Q: What does PBEsol give for C on Si's site in MnP-type NiSi [Pnma] (remark: not checked against measurements)?
A: The relaxation volume is -5.4 Å³, the slope of the formation energy with tensile biaxial strain in the (001) plane is 110 meV/% and the slope of the formation energy with tensile strain under uniaxial stress along [100] is 3 meV/%.

Task: estimate the r2SCAN result for an O atom (neighbours In at 2.10 Å (which has 5 O), In at 2.18 Å (6 O), In at 2.25 Å (5 O), In at 2.32 Å (5 O); 1.45 Å from the defect) at an O vacancy holding one H (charge -1; as H on metal; the missing O was bonded to 3 In and 1 Zn; nearest metals Zn at 1.7 Å, In at 2.1 Å, In at 2.4 Å, In at 2.5 Å and In at 3.5 Å) in a-InGaZnO (In:Ga:Zn = 3:1:2) (remark: not checked against measurements; a learned potential made the glass; it may ionize in a larger cell; metals trap two of the electrons, and in HSE06 such forms are almost never as stable as charge +1; without the cell's charged background, about 0.2 eV higher per unit of positive charge; with the core hole its sign may differ).
Answer: initial-state O 1s binding-energy shift (relative to its element's mean in the defect-free film) -0.14 eV and initial-state O 1s binding-energy shift (relative to the same atom without the defect) -0.42 eV

Task: estimate the LC-ωPBE-D3(BJ)/SMD//B3LYP-D4 result for water-induced Ge–O bond scission in aqueous Ge(OH)2F-OGe(OH)3 (a molecular model of GeO2) (3 additional explicit water molecules, pure water, associative mechanism) (remark: this method missed its lab check; the change with temperature is unreliable).
Answer: log10 of the Eyring rate per bond in s⁻¹ (80 °C, in pure water) 7.9 and log10 of the Eyring rate per bond in s⁻¹ (160 °C, in pure water) 7.0

Q: What does B3LYP-D4/C-PCM give for the aqueous reaction between HF and SiH3-Cl that breaks the Si–Cl bond (3 additional explicit water molecules, 1 M etchant, associative mechanism) (remark: this method missed its lab check; rough, as its top isn't a saddle)?
A: The Gibbs energy rise at 25 °C (between the two points that set ωB97M-V's barrier) is 37.8 kJ/mol.

Q: What does B3LYP-D4/C-PCM give for the SiHF2-SiH3 + CH3CO3H reaction (aqueous Si-Si oxidation, cluster model of Si) (stepwise oxidation mechanism, 3 additional explicit waters, etchant concentration 1 mol/L) (remark: this method missed its lab check)?
A: The Gibbs energy rise at 25 °C (between the two points that set ωB97M-V's barrier) is 37.9 kJ/mol.

Q: What does PBEsol give for polar orthorhombic (Pca21) ZrO2 with Y on 6.25% of the cation sites and compensating vacancies on 1.56% of the O sites (one Zr30Y2O63 quasi-random supercell as a single-domain (001) film, equibiaxial strain of +2%, Voigt axes set with 1 on the long axis and 3 on the polarization vector counted from the fluorite structure) (remark: not checked against measurements)?
A: The elastic constant C11 is 244 GPa, the elastic constant C22 is 335 GPa, the elastic constant C33 is 325 GPa, the elastic constant C23 is 106 GPa, the elastic constant C13 is 77 GPa and the elastic constant C12 is 79 GPa.

Q: What does ωB97X-D3(BJ) give for the gas-phase abstraction TS for ReF6 + H → ReF5 + HF (triplet pathway)?
A: The magnitude of the imaginary frequency is 1435 cm-1, the Re-H distance (additional bond between the two reactants) is 2.92 Å, the Re-H Mayer bond order (additional bond between the two reactants) is 0.18, the total Hirshfeld charge on the first reactant's atoms is -0.10 e and the net spin population on the first reactant's atoms is 1.32.

Task: estimate the ωB97M-V//r2SCAN+rVV10 result for the reaction Zr(hfac)* + 3 F* → Zr vacancy + ZrF3(hfac)(g) at a top Zr atom (originally bonded to 6 F) on β-ZrF4(-111) (1.80 nm² cell) (remark: not checked against measurements).
Answer: desorption energy of the etch product 2.80 eV